Calculated properties

GaGeS (No. 166), hole-type charge carriers
functional: HSE06 with spin–orbit coupling
maximum PF/τ at 300 K with a Seebeck coefficient of at least 100 μV/K in magnitude: 4.2 ×10¹⁰ W/(m K² s)
maximum PF/τ at 600 K with a Seebeck coefficient of at least 100 μV/K in magnitude: 11 ×10¹⁰ W/(m K² s)

Ba<sub>2</sub>Ca<sub>2</sub>P<sub>2</sub>O (No. 139), electron transport
functional: HSE06 with spin–orbit coupling
maximum power factor per unit relaxation time (PF/τ) at 300 K: 3.0 ×10¹⁰ W/(m K² s)
maximum power factor per unit relaxation time (PF/τ) at 600 K: 8.1 ×10¹⁰ W/(m K² s)
maximum power factor per unit relaxation time (PF/τ) at 900 K: 14 ×10¹⁰ W/(m K² s)